[r²SCAN] Ta substituting for Mo at the (112)[1-10] symmetric tilt grain boundary in C11b MoSi2, 1.22 solute atoms per nm² (remark: not checked against measurements): ΔE_seg, most stable site, referenced to the like site in bulk MoSi2 (negative for binding) = -0.75 eV